We ran LAK on δ-tantalum mononitride (pressure: 2.5 GPa) and found that its density of states within about 0.2 eV of the Fermi level is 0.406 states/eV per atom and its mean Fermi velocity is 10.06 10⁵ m/s.
We ran DFT-LDA on rhombohedral Se₃Ti₂ (space group No. 166) and found that its volume is 19.6 Å³ per atom.